DFT results

adsorbed CH3C(CH)OH on Ru(10-15) by optB88-vdW//rev-vdW-DF2 (remark: the same calculation in rev-vdW-DF2 missed its lab check) => formation energy (against CH4(g), H2O(g) and H2(g)) 1.89 eV
SiH3 on N(CH3)2-precovered Mo(110) (2.7 N(CH3)2/nm²), 1.12 nm² surface supercell by rev-vdW-DF2 (remark: this method missed its lab check on clean surfaces) => formation energy (against SiH4(g) and H2(g)) -2.21 eV, change in adsorption energy from the clean surface (positive if weaker) -0.10 eV
substitutional nitrogen impurity (N_O) in amorphous InGaZnO4, substituting for O that had bonds to Ga (1.89 Å), Zn (2.07 and 2.15 Å) and In (2.13 Å), n-type limit (EF at CBM), ½N2 and ½O2 reservoirs by r2SCAN (remark: a learned potential made the glass; not checked against measurements, and a related check on crystals missed; a single hole may be bound too weakly; one site in one model) => formation energy (charge 0) 4.55 eV